First-principles data

Crystal & Symmetry & Functional & Result \\
\hline
Sc4InGa3 & Pmm2 & r2SCAN meta-GGA & Ga–Ga nearest-neighbor distance 2.56 Å; shortest In–Ga bond length 2.68 Å; shortest Sc–Ga bond length 2.82 Å \\
Sm3Ni6Ga2 & Im-3m & r2SCAN meta-GGA & shortest Ni–Ga bond length 2.48 Å; shortest Sm–Ni bond length 2.79 Å \\